Simulation summary

| Crystal | Symmetry | System | Functional | HSE06 κph(300 K) along the crystallographic c axis from the Peierls–Boltzmann equation [W m-1 K-1] | lab value |
|---|---|---|---|---|---|
| Cu2 O1 | Pn-3m | temperature: 300 | HSE | 8.02 | thermal conductivity = 0.0558 W/(cm K) (299.6 K, 99.96% pure, large single crystal) |